DFT results

Task: estimate the r2SCAN+rVV10 result for BaGeSb in P-6m2.
Answer: bulk modulus 40 GPa

Task: estimate the r2SCAN+rVV10 result for In3TeSe3 in R-3.
Answer: bulk modulus 32 GPa

Task: estimate the r2SCAN meta-GGA result for dicopper tin trisulfide in Fdd2.
Answer: bulk modulus 75 GPa

Task: estimate the r2SCAN meta-GGA result for GaFe3V in Cmcm.
Answer: bulk modulus 148 GPa

Task: estimate the r2SCAN meta-GGA result for Sc2TiZn6 in P6/mmm.
Answer: bulk modulus 93 GPa

Task: estimate the r2SCAN meta-GGA result for IrRh2Ge4 in C2/m.
Answer: bulk modulus 133 GPa

Task: estimate the r2SCAN meta-GGA result for Zr2Se3 in C2/m.
Answer: bulk modulus 71 GPa

Task: estimate the r2SCAN meta-GGA result for TbAl2Si2 in P-3m1.
Answer: bulk modulus 84 GPa

Q: What does r2SCAN meta-GGA give for CuNi6Fe in P-6m2?
A: The bulk modulus is 206 GPa.

Task: estimate the r2SCAN meta-GGA result for Sn6CuLa2 in Amm2.
Answer: bulk modulus 62 GPa

Task: estimate the r2SCAN meta-GGA result for Ta14Zn3S24 in P1.
Answer: bulk modulus 103 GPa

Task: estimate the r2SCAN meta-GGA result for Ag7Mg12La2 in P-6.
Answer: bulk modulus 54 GPa

Q: What does r2SCAN meta-GGA give for YTi2Ru3 in P4/mmm?
A: The bulk modulus is 182 GPa.

Q: What does r2SCAN+rVV10 give for RhSr4 in Cmce?
A: The bulk modulus is 16 GPa.

Q: What does r2SCAN+rVV10 give for CuBa2Te2F2 in P-4m2?
A: The bulk modulus is 49 GPa.

Q: What does r2SCAN+rVV10 give for SnGa4Sb2Te in I-42m?
A: The bulk modulus is 51 GPa.